Simulation summary

[PW91] orthorhombic Sc2GaN3 [#71], substitutional S impurity at the N site (SN) (site 1 of 2), 1 in every 15 substituted: calculated largest gap near EF = 0.946 eV, calculated HOMO-LUMO energy gap ΔEHL = 0.000 eV
[PBEsol] orthorhombic RbLiTa2O6 [#25], substitutional F impurity at the O site (FO) (next to 2 Ta), 16.7% F doping: length of lattice vector a = 4.026 angstrom, lattice parameter b = 8.402 angstrom, unit-cell edge length c = 3.886 angstrom, average bond length at the dopant site (2 nearest neighbors) = 2.253 angstrom, relative change in volume per atom = 3.000 %
[PBE] ZrBe [C2/m]: atomic volume = 16.3 Å³ per atom
[PBEsol] orthorhombic TaWMo2Si8 [#35]: Debye temperature derived from elastic moduli = 629.0 K
[WC] trigonal TaN [#164], neutral Ta monovacancy (VTa), supercell of 36 atoms, under nitrogen-rich conditions (remark: doubtful: it includes the strain energy of another functional's geometry): E_form = 0.08 eV
[PBE] CdMgMoWO8 [P2]: heat of formation = -2.05 eV per atom
[PBEsol] cubic Mg2Si [#225], (111)-oriented surface, 18.3 Å thin film: E_vac − E_VBM = 3.31 eV
[PBE+D3(BJ)] nevskite (BiSe), substitutional Sb impurity at the Bi site (SbBi) (site 2 of 3), 4.17% Sb doping: length of lattice vector a = 4.212 angstrom, unit-cell edge length c = 22.53 angstrom, average bond length at the dopant site (6 nearest neighbors) = 2.923 angstrom, relative change in volume per atom = -0.417 %
[PBE] trigonal ordered In0.5Ga0.5Sb [#156], (11-20)-oriented surface, 4.5 Å thin film: E_vac − E_VBM = 4.89 eV
[LAK] cubic Ti6Ir7Al16 [#225] (remark: doubtful): near-Fermi-level density of states (DOS, window half-width ≈ 0.4 eV) = 0.430 states/eV per atom
[r2SCAN] tetragonal NbN [#109], (110)-oriented surface, 17.5 Å thin film: calculated lowest direct band-gap energy E_dir = 0.397 eV
[HSE06@PBE] B3 BeSe: calculated bandgap energy = 3.40 eV; vs experiment: band gap 4.2 eV
[r2SCAN] TiC, (001) slab, approximately 13 Å thick, with Hf on the outermost Ti sites: work function Φ = 4.09 eV
[PBE] triclinic LuScSiGeO7 [#1]: me* = 0.51 m_0
[PBEsol] orthorhombic TiVO4 [#65], neutral Ti monovacancy (v_{Ti}), periodic cell with 24 atoms: total magnetization of the cell = 0.000 μB, largest on-site spin moment = 0.000 μB
[PBE+D3(BJ)] hexagonal RuBr3 [#193], substitutional I impurity at the Br site (IBr), 1 in every 18 substituted: near-Fermi-level density of states (DOS, window half-width ≈ 0.4 eV) = 0.604 states/eV per atom
[PET-OMat-S (machine-learned potential)] tetragonal MoCoNiCu [#119]: atomic volume = 12.0 Å³ per atom
[PBE+D3(BJ)] Sb2S3 [C2/m], sheet, 2 layers: electron affinity χ = 4.79 eV
[PBE] tetragonal In4Sb2AsP [#111]: highest zone-center phonon frequency of the computed cell = 265.6 cm-1, energy relative to the composition-weighted average of In4As3P and In4Sb3P in their P-43m forms = 12.03 meV/atom
[r2SCAN] orthorhombic Cs2SnBr3I3 [#42] (remark: doubtful: it includes the strain energy of another functional's geometry): heat of formation = -1.39 eV per atom
[RPBE+D3(BJ)] vacancy-ordered double perovskite Cs2PbCl6 [Fm-3m], (111) surface, 18.8 Å film: E_vac − E_VBM = 6.92 eV
[PBEsol] rhombohedral Co3PdSi4 [#146], substitutional Ru impurity at the Co site (RuCo), 1 in every 12 substituted: length of lattice vector a = 6.350 angstrom, unit-cell edge length c = 7.904 angstrom, average bond length at the dopant site (13 nearest neighbors) = 2.619 angstrom, relative change in volume per atom = 1.253 %
[r2SCAN] monoclinic ordered WS1.5Se0.5 [#8], isolated sheet, 2-layer slab (remark: doubtful): electron affinity χ = 3.62 eV
[PET-OMat-S (machine-learned potential)] MgSiO3 perovskite, (001)-oriented surface, 9.5 Å thin film: surface energy σ = 1.26 J/m^2
[PBE0@PBE] monoclinic Ga3TeSe2 [#8], isolated sheet, 1 layer thick: calculated bandgap energy = 3.19 eV
[PBEsol] EuGa4 [I4/mmm]: largest on-site spin moment = 6.739 μB
[r2SCAN+rVV10] LaNi2P2 [I4/mmm]: near-Fermi-level density of states (DOS, window half-width ≈ 0.2 eV) = 0.392 states/eV per atom
[PBE] orthorhombic PdSi, (001)-oriented surface, 12.2 Å thin film: work function Φ = 4.57 eV
[r2SCAN] rhombohedral MoRe3S4Te4 [#160], substitutional Bi impurity at the Mo site (BiMo), 1 in every 4 substituted: length of lattice vector a = 7.142 angstrom, unit-cell edge length c = 18.55 angstrom, average bond length at the dopant site (3 nearest neighbors) = 2.777 angstrom, relative change in volume per atom = 3.998 %
[SevenNet-l3i5 (machine-learned potential)] rhombohedral Al3VO6 [#148]: incompressibility = 224 GPa
[PBE] TiAlC2 [R-3m], (10-10) surface, 4.4 Å film: mean nearest-neighbour distance = 1.871 angstrom, film thickness (nucleus to nucleus) = 3.798 angstrom, shortest nearest-neighbor distance = 1.418 angstrom
[WC] cubic TaC, (001)-oriented surface, 6.7 Å thin film: near-Fermi-level density of states (DOS, window half-width ≈ 0.2 eV) = 0.327 states/eV per atom